First-principles data

[hybrid DFT (HSE06)] Cs2SnHg2Te4 (space group C2/m), (010) surface, 9.4 Å film: CBM depth below vacuum = 2.80 eV
[DFT (r2SCAN)] Rb2YScS4, (11-20) film, about 8 Å thick: CBM depth below vacuum = 2.09 eV